InAlGa2As3Sb (space group Cm); r²SCAN; conduction-band effective mass: 0.05 m0
Lu2ScAlO6 (space group R3); BLYP; conduction-band effective mass: 2.11 m0
MgPbTi2O6 (space group I4mm); GGA-PBEsol (remark: doubtful); conduction-band effective mass: 0.92 m0
AgInI2 (space group I4/mcm); LDA; conduction-band effective mass: 0.35 m0
Sc2In2AlN5 (space group Imm2); AM05 (remark: doubtful); conduction-band effective mass: 0.17 m0
PAsO4 (space group Pnma), 2D sheet, 2-layer; rev-vdW-DF2 (remark: doubtful); conduction-band effective mass: 1.07 m0
Na5Li3O4 (space group P-43m); PBEsol+D3(BJ); conduction-band effective mass: 0.42 m0
Hf2ZrS6 (space group C2/m); PBE+D3(BJ) (remark: doubtful); conduction-band effective mass: 0.58 m0